* Hf3Co6B3SiGe2 (space group Fmm2, #42): PET-OMat-S (machine-learned potential) transverse elastic wave velocity in the polycrystal 3.291 km s⁻¹, Debye temperature from elastic constants 475.5 K
* HfNbSn(001) surface (space group I4/mmm, #139), 22.7 Å film: LDA calculated energy gap 0.0 eV
* Ga2S3 (space group Cm), (010) surface, 7.3 Å film: HSEsol (remark: doubtful: the cells may differ in a second way, such as a distortion that only some of them made, so their differences needn't come from the stated change) calculated minimum direct band gap 3.535 eV; vs lab value: bulk Ga2S3 (Cc): band gap 3.2 eV
* Ca2Pd3Ag (space group P63/mmc, #194), neutral Pd vacancy, 36-atom cell: r²SCAN density of states N(E) averaged over approximately E_F ± 0.4 eV 0.384 states/eV per atom